Formula	Symmetry	Case	Functional	Remark	Result
intermetallic Mg4PdAu2	R-3m	-	SOGGA	-	calculated E_g 0.00 eV
intermetallic MnCu2Zn6 (010) surface	C2/m	7.6 Å film	vdW-DF-cx	not the ground state	largest on-site spin moment 3.685 μB
lead cadmium iodide Pb2CdI6	P-31m	-	rev-vdW-DF2	without LO-TO splitting	highest-frequency Γ mode without LO–TO splitting 116 1/cm
intermetallic CoAg	P-3m1	substitutional Cd on the Ag site (Cd_{Ag}) (site 3 of 3), 16.7% Cd	TASK	-	density of states within about 0.4 eV of the Fermi energy 0.654 states/eV per atom; DOS spin polarization near E_F -64.76 %; net spin magnetization integrated over the cell 11.51 μB; largest on-site spin moment 2.063 μB